gaseous BHF, name: fluorohydridoboron / binary-encounter-Bethe (BEB) theory on G0W0 levels//ωB97X-D3(BJ) (remark: not checked against measurements) / electron-impact ionization rate coefficient (Maxwellian electrons, kT = 2 eV): 9.5e-17 m³/s / electron-impact ionization rate coefficient (Maxwellian electrons, kT = 3 eV): 6.5e-16 m³/s / electron-impact ionization rate coefficient (Maxwellian electrons, kT = 5 eV): 3.9e-15 m³/s / electron-impact ionization rate coefficient (Maxwellian electrons, kT = 10 eV): 2.1e-14 m³/s